DFT results

An In substitutional on Si (site 2 of 2) in hexagonal SiGe (P6₃mc) (on 1 of 16 sublattice sites) was studied in DFT (r2SCAN), where its lattice constant a equals 3.937 Å, its length of lattice vector c equals 12.96 Å, its mean dopant-site bond length (CN = 4) equals 2.534 Å and its atomic volume change ΔΩ/Ω0 equals 1.879 %. A neutral N vacancy in Hf4C3N (Pm-3m) (32-atom cell) was studied in DFT-PBEsol, where its avg. 1NN radial relaxation around the defect (+ outward, − inward) equals 0.081 Å and its largest displacement magnitude among host-lattice atoms equals 0.081 Å. A sheet of In3GaTe4 (Pm) (3 layers) was studied in PET-MAD-S 1.6+D3(BJ) (machine-learned potential), where its cleavage energy Ecl equals 0.29 J m⁻². A (1 1 0)-oriented surface of tetragonal VNbO₄ (I4₁md) (9.4-Å-thick slab) was studied in DFT (r2SCAN), where its electron affinity (EA) equals 5.23 eV. A Fe substitutional on In (next to 1 As and 3 P) in trigonal In₂AsP (P3m1) (on 1 of 18 sublattice sites) was studied in DFT (LDA) (remark: doubtful: the moment doesn't fit the electron count, so bands are partly filled on this k-mesh), where its cell spin magnetic moment equals 4.796 Bohr magnetons and its largest local spin magnetic moment μ_spin equals 3.540 Bohr magnetons. Within DFT (LDA), a freestanding sheet of hexagonal indium monotelluride (InTe) (P6₃/mmc) (N = 3 layers) is found to have an electron affinity (EA) of 4.16 eV. In the lab, GeSe (Pnma) shows a band gap of 1.1 eV (orthorhombic, indirect). alpha-germanium monoselenide was studied in HSE06@PBE, where its calculated width of the largest electronic gap close to EF equals 1.226 eV and its calculated HOMO-LUMO energy gap ΔEHL equals 1.226 eV. The (111) surface of Mg3Cd (Pm-3m) (5.0 Å film) was studied in SevenNet-0 (machine-learned potential), where its γ_surf equals 0.52 J m⁻².